Computed values

Sn2HfGeAs4 in Cm
functional: PBEsol
volume: 28 Å³/atom

ordered GeS₀.₂₅Se₀.₂₅Te₀.₅ in #166
functional: PBEsol
remark: doubtful: the gap is so narrow that the bands may be crossed or inverted
calculated smallest direct gap: 0.069 eV

HfSn₂Se₆ in #12
functional: rev-vdW-DF2
volume: 27 Å³/atom

Ru₂HfGe₂ in #139
functional: HSE12s
volume: 16 Å³/atom